Q: What does HISS give for O-vacancy defect near the interface between HfSiO4 and Si(001) (lower Si(001)/HfSiO4 interface (no. 2), 1.2 Å into the amorphous HfSiO4, site bonded to 1 Hf + 1 Si) (remark: one site in one model; shallow levels aren't counted)?
A: The charge state stable for all Fermi levels in the Si band gap is 0.00 e.

Q: What does TASK give for interstitial oxygen near the SiO2/Si(110) heterointerface (0.9 Å into the amorphous SiO2 from interface 2, bonded to 2 Si at charge 0) (remark: one site in one model; shallow levels aren't counted; the defect moves or rebonds away from this site)?
A: The charge state stable for all Fermi levels in the Si band gap is 0.00 e.